Crystal & Space group & Theory & Reflectance (450 nm) [%] & Reflectance (550 nm) [%] & Reflectance (633 nm) [%] & Reflectance (650 nm) [%] \\
\hline
dysprosium arsenide & Fm$\bar{3}$m, no. 225 & r2SCAN & 35 & 35 & 37 & 37 \\
ZrNbSi & P4/nmm, no. 129 & r2SCAN & 53 & 51 & 51 & 52 \\
Y$_3$TaPd$_{12}$ & P4/mmm, no. 123 & r2SCAN & 55 & 54 & 56 & 56 \\
YPtZnAl$_2$ & I4mm, no. 107 & r2SCAN & 52 & 54 & 59 & 61 \\